Calculated properties

We ran r²SCAN on a learned potential's geometries on an additional O atom in a-Pd$_{80}$Si$_{20}$ (average over simulation cells) (remark: a learned potential made the glass) and found that its mean jump length along the easiest percolating path is 1.3 Å. When an extra He atom in amorphous Ti42Si8N50 (mean over cells) is calculated with r²SCAN on a learned potential's geometries (remark: a learned potential made the glass), the mean jump length along the easiest percolating path is 2.0 Å.